Cr3Pd2, thin film exposing the (110) face, ≈8 Å thick, Cr → Ta substitution at the outermost Cr sites
functional: rev-vdW-DF2
remark: doubtful
electron work function: 4.84 eV

(11-20) V3CoNi2Si3 surface (P3m1), slab thickness = 7.4 Å
functional: DFT (PBEsol)
electron work function: 4.26 eV

Rh4Pd (Immm), (001) surface, 13.5 Å film
functional: DFT (PBEsol)
electron work function: 4.89 eV

(100) ScAl2Si surface (I-4m2), slab thickness = 3.9 Å
functional: r2SCAN+D3(BJ)
electron work function: 3.95 eV